DFT results

At the r2SCAN level, Pd2PtZn8 in C2/m, monoclinic shows a resistivity times mean free path along worst axis of 13.7 ×10⁻¹⁶ Ω m².
According to r2SCAN, V8Rh in I4/mmm, tetragonal has a width of hyperbolic range of 0.00 eV and a mean interband ε2 from 800 to 2500 nm of 47.